First-principles data

1. barium hafnium oxide BaHf15O31 (space group P1, no. 1): r²SCAN effective hole mass along a direction 13° from the a axis 2.2 m₀, effective mass of holes in a direction inclined at 14° to [01−1] 11 m₀, effective mass of holes in a direction inclined at 15° to [011] 16 m₀
2. sodium zinc oxide Na2Zn2O3 (space group P2_1/c, no. 14): r²SCAN electron mass parallel to the b-axis 0.27 m₀, electron effective mass along [10−1] 0.29 m₀, electron effective mass me* at 2° to [101] 0.31 m₀
3. La2Ag5Al5 (space group Pmmm): r²SCAN reflectivity at 450 nm 57 %, reflectivity at 550 nm 57 %, reflectivity at 633 nm 58 %, reflectivity at 650 nm 58 %
4. Ni-Ga-Al compound Ni5GaAl2 (space group Cmmm, no. 65): r²SCAN elastic tensor component C44 103 GPa, elastic tensor component C55 115 GPa, elastic tensor component C66 130 GPa
5. actinium osmium aluminum silicide AcOsAl4Si2 (space group P4/mmm, no. 123): r²SCAN ωp 3.51 eV, rms Fermi velocity ⟨v_F²⟩^(1/2) 5.18 ×10⁵ m/s, resistivity–mean free path product (ρλ) 22.2 ×10⁻¹⁶ Ω m², lowest free-carrier plasma energy 2.80 eV, highest plasma frequency ωp in any direction 3.82 eV, ρλ product along the best axis 19.0 ×10⁻¹⁶ Ω m²
6. potassium sodium aluminum arsenide K2NaAlAs2 (space group Ibam, no. 72): r2SCAN+rVV10 elastic tensor component C44 12.1 GPa, elastic tensor component C55 26.2 GPa, elastic tensor component C66 13.3 GPa
7. lead niobium vanadium oxide PbNbVO6 (space group P3, no. 143): r2SCAN+SOC SOC-induced valence-band spin splitting 0.00 meV, spin splitting ΔCB 55 meV
8. Li7AuN2 (space group Cmmm): r2SCAN+SOC SOC-induced valence-band spin splitting 0.00 meV, VB spin-splitting coefficient α 0.00 eV Å, spin splitting ΔCB 0.00 meV, linear spin-splitting coefficient of the conduction band 0.00 eV Å
9. magnesium zinc tungsten oxide MgZn2WO6 (space group R3, no. 146): r²SCAN E_form -2.18 eV/atom
10. Ti-Ni-Ir compound Ti3Ni2Ir2 (space group C2/m, no. 12): r²SCAN total DOS at the Fermi energy calculated with SOC 0.65 per eV per atom, E_coh (SOC) 5.76 eV/atom
11. Nd-Pt compound Nd3Pt4 (space group R-3, no. 148): r²SCAN bulk modulus B 110 GPa
12. K2Co3V2O8(OH)2 (space group C2/m): r2SCAN+U ratio of bulk to shear moduli (K/G) 2.20, longitudinal sound velocity 5.46 km s⁻¹, transverse acoustic velocity 2.91 km s⁻¹, average sound speed v_avg 3.25 km s⁻¹, Debye temperature TD 422 K, theoretical minimum κL 1.2 W m⁻¹ K⁻¹
13. YPt2GaSi (space group P4/nmm): r²SCAN width of the photon-energy range with hyperbolic dispersion 0.00 eV, mean ε2 over 800–2500 nm (interband only, no Drude term) 35
14. strontium silver nickel fluoride SrAgNiF6 (space group P2_1/c, no. 14): r2SCAN+U calculated Eg (direct) 0.44 eV
15. cesium cerium magnesium selenide Cs2Ce2MgSe6 (space group C2/m, no. 12): r2SCAN+rVV10 shifted to the HSE06 gap calculated energy difference ΔE (absorption onset minus band gap) 0.13 eV, optical absorption edge at 10 μm⁻¹ (direct transitions only) 2.27 eV, direct absorption coefficient at 589 nm 0.28 per μm, ideal solar cell efficiency for a 0.5 μm thick absorber with direct absorption only 18.6 %
16. Ta2CaLiO6F (space group Imma, no. 74): r²SCAN Ta 5d orbital occupancy per atom 2.3, band center ε_5d − E_VBM of occupied Ta states -3.69 eV, O 2p orbital occupancy per atom 5.0, band center ε_2p − E_VBM of occupied O states -2.21 eV, F 2p orbital occupancy per atom 5.8, band center ε_2p − E_VBM of occupied F states -3.28 eV
17. Sc-Ru-In compound Sc5RuIn4 (space group P4/mmm, no. 123): r²SCAN mean net atomic charge of Sc from Bader analysis 1.34 e, mean net atomic charge of Ru from Bader analysis -1.93 e, mean net atomic charge of In from Bader analysis -1.20 e
18. scandium titanium oxide Sc4Ti3O12 (space group P-1, no. 2): r2SCAN shifted to the HSE06 gap optical absorption edge at 1 μm⁻¹ (direct transitions only) 4.63 eV, calculated energy difference ΔE (absorption onset minus band gap) 0.10 eV, optical absorption edge at 10 μm⁻¹ (direct transitions only) 4.85 eV, direct absorption coefficient at 589 nm 0.00 per μm, ideal solar cell efficiency for a 0.5 μm thick absorber with direct absorption only 0.0 %
19. FeCu5 (space group C2/m): r²SCAN ωp 4.35 eV, rms Fermi velocity ⟨v_F²⟩^(1/2) 4.19 ×10⁵ m/s, resistivity–mean free path product (ρλ) 11.8 ×10⁻¹⁶ Ω m², lowest free-carrier plasma energy 3.46 eV, highest plasma frequency ωp in any direction 5.26 eV, ρλ product along the best axis 7.38 ×10⁻¹⁶ Ω m²
20. AuNb4C2Se (space group P-6m2, no. 187): r²SCAN Nb 4d orbital occupancy per atom 4.1, normalized first moment of the occupied Nb 4d projected density of states about EF -3.51 eV, Au 5d orbital occupancy per atom 9.6, normalized first moment of the occupied Au 5d projected density of states about EF -4.59 eV, C 2p orbital occupancy per atom 3.2, normalized first moment of the occupied C 2p projected density of states about EF -4.72 eV
21. Rh-Pd-In compound Rh2PdIn3 (space group P4/mmm, no. 123): r²SCAN E_form -0.53 eV/atom
22. barium bismuth bromide Ba2BiBr (space group R-3m, no. 166): r2SCAN+SOC SOC-induced valence-band spin splitting 0.00 meV, VB spin-splitting coefficient α 0.00 eV Å, spin splitting ΔCB 0.00 meV, linear spin-splitting coefficient of the conduction band 0.00 eV Å
23. NdRuSi3 (space group I4mm): r²SCAN lightness (L*) 79, CIELAB a* (+ red, − green) 0.00, CIELAB b* 0.00, chroma (C*ab) 0.00
24. Sc4Ir7Ga6 (space group Im-3m): r²SCAN Ga 4p orbital occupancy per atom 2.3, normalized first moment of the occupied Ga 4p projected density of states about EF -3.24 eV